First-principles data

GdYS3 [No. 63] was studied in r²SCAN+rVV10, where its enthalpy of formation equals -2.39 eV per atom.
Within DFT (r2SCAN), MgP2H4 [No. 115] is found to have a crystal density of 1.17 g/cm3, an E_hull (compound itself excluded from the hull) of 18 meV atom⁻¹ and an energy of cohesion of 2.76 eV per atom.
Within hybrid DFT (HSE06), Na2PaF7 [No. 15] is found to have a calculated minimum vertical gap between the valence and conduction bands of 6.45 eV.
Within r²SCAN+rVV10, Cs2BiTaO6 [No. 225] is found to have an atomic volume of 14.7 Å^3/atom.
Within r²SCAN+D4, (S2F3)(As2F11) [P1] is found to have an enthalpy of formation of -1.96 eV per atom.
LiLa2AsO6 [No. 148] was studied in DFT (r2SCAN), where its calculated minimum vertical gap between the valence and conduction bands equals 4.98 eV.
Within r²SCAN+rVV10, Cs2AgCrCl6 [P-3m1] is found to have a net spin moment of 0.00 μB/atom.
Within DFT (r2SCAN), LaCeIr4 [R-3m] is found to have a calculated energy band gap of 0.00 eV.
BeGeN2 [Pmc21] was studied in DFT (r2SCAN), where its net spin moment equals 0.00 μB/atom.
cubic hafnium tungstate was studied in r²SCANh, where its net spin moment equals 0.00 μB/atom.
Li4HgAs2 [No. 46] was studied in DFT (r2SCAN), where its net spin moment equals 0.00 μB/atom.
Within r²SCAN+rVV10, CuGaSi2P4 [I-4] is found to have an atomic volume of 18.2 Å^3/atom.
Li4VO4Cl [P21] was studied in DFT (r2SCAN), where its atomic volume equals 11.8 Å^3/atom.
Within DFT (r2SCAN), Li2Mn3CuP3 [Imm2] is found to have a maximum local moment m_max of 3.92 μB, a magnetisation μ_0M of 0.00 T and an E(lowest non-FM order) − E(FM) of -275 meV per magnetic atom.
pyrite-type manganese disulphide was studied in a test of r²SCAN+rVV10's magnetic order (no splitting calculated), where its HSE06 mean altermagnetic band splitting equals 0.000 eV.
Within DFT (r2SCAN), ZnRu2Se4S [Pca21] is found to have a bulk modulus B of 124 GPa.
Within PBEsol+DMFT at 600 K with a fixed double counting, paramagnetic, TiVMn [Imma] (double counting: fixed, kelvin: 600) is found to have a charge gap of the paramagnetic DMFT solution of 0.0 eV, a mass renormalisation factor within DMFT of 1.3, a Sommerfeld constant per formula unit calculated within DMFT of 6.5 mJ/(mol K²), a largest long-time local moment (z component, paramagnetic DMFT) of 0.3 μB and a largest equal-time local moment along one axis in DMFT of 2.11 μB.
Within DFT (r2SCAN), LaNi2As2 [I4/mmm] is found to have a shear modulus of 41 GPa.
Within DFT (r2SCAN), A15 Nb3Ga is found to have a crystal density of 8.41 g/cm3, an E_hull (compound itself excluded from the hull) of 45 meV atom⁻¹, an energy of cohesion of 5.77 eV per atom and an electronic density of states at the Fermi level N(E_F) of 1.55 per eV per atom.
Within DFT (r2SCAN), MgPd2 [No. 62] is found to have an enthalpy of formation of -0.59 eV per atom.
BiMnO(PO4) [No. 14] was studied in r²SCAN+U, where its maximum local moment m_max equals 4.21 μB, its magnetisation μ_0M equals 0.00 T and its E(lowest non-FM order) − E(FM) equals -2 meV per magnetic atom.
Within r²SCAN+rVV10, RaCd2As2 [P-3m1] is found to have a net spin moment of 0.00 μB/atom.
La(CN2)I [No. 11] (compare: mixture) was studied in LDA against the same mixture, where its LDA decomposition energy (compound minus competing-phase mixture) equals 2 meV atom⁻¹.
CsPb [No. 221] was studied in DFT-PBE, where its crystal density equals 4.35 g/cm3 and its energy of cohesion equals 1.24 eV per atom.